Formula & Symmetry & System & Functional & Remark & ΔH$_f$ [eV per atom] \\
\hline
Au1 In4 Sb1 & R$\bar{3}$m & - & PET-OMat-S (machine-learned potential) & - & -0.1 \\
Al1 Cu2 In1 V2 & P4/nmm & 2 + 2 superlattice & optB88-vdW & doubtful: it includes the strain energy of another functional's geometry & 0.0 \\
Hf2 In3 Os1 & P6$_3$/mmc & - & r²SCAN & - & 0.0 \\
Mo3 Ta1 & P4/mmm & - & r²SCAN & - & -0.1 \\
Li4AgAuSb2 & P-4m2 & 1 + 1 superlattice & PBEsol & - & -0.5 \\
Co8 Cu2 Ta1 W1 & P$\bar{4}$m2 & 1 + 1 superlattice & r²SCAN & doubtful: a missing or small moment may come from starting with too little spin, or none & 0.2 \\
Cu2 Sc3 & P$\bar{3}$m1 & - & PBEsol & - & -0.1 \\
HfZrCN & P-6m2 & 2 + 2 superlattice & PBEsol & - & -1.5 \\
SrCuGaN & P4/nmm & - & PBEsol+D3(BJ)-ATM & - & -0.5 \\
As1 Cr1 Mn1 P1 & P2$_1$ & 2 + 2 superlattice & PBEsol & - & -0.5 \\
YLuTa2N4 & P-3m1 & 1 + 1 superlattice & LDA & doubtful: it includes the strain energy of another functional's geometry & -1.9 \\
Co3 Nb2 Si1 & P6$_3$/mmc & - & WC & doubtful: it includes the strain energy of another functional's geometry & -0.5 \\
As2 Cd1 Fr2 Zn1 & P$\bar{6}$m2 & 2 + 2 superlattice & PBEsol & - & -0.3 \\
V6GaIr & Pm-3 & 1 + 1 superlattice & PBEsol & - & -0.4 \\
In1 Ni1 Ti1 & P6$_3$/mmc & - & LDA & doubtful: it includes the strain energy of another functional's geometry & -0.3 \\
Ag1 Au8 Cu1 In2 & Pmmm & 1 + 1 superlattice & PBEsol & - & -0.1 \\
Ba1 Ni2 Si4 Sr1 Zn2 & C222 & - & r²SCAN & - & -0.4 \\
Co5 Ir5 W2 & Pmmm & 1 + 1 superlattice & SevenNet-0 (machine-learned potential) & - & -0.1 \\
CsAuHgTe2 & Cmme & - & PET-OMat-S (machine-learned potential) & - & -0.5 \\
Ga1 La6 Mg4 Sn1 & Cmmm & 2 + 2 superlattice & SOGGA & doubtful: it includes the strain energy of another functional's geometry & -0.3 \\
AgAlO2 & P63/mmc & - & PBEsol+D3 & - & -2.2 \\
ErPS4 & I41/amd & - & r²SCAN & - & -1.0 \\
Ag2 Lu1 Te4 Y1 & P$\bar{3}$m1 & 1 + 1 superlattice & optB88-vdW & doubtful: it includes the strain energy of another functional's geometry & -0.9 \\
NbVRu3Ge2 & R3m & 1 + 1 superlattice & r²SCAN & - & -0.5 \\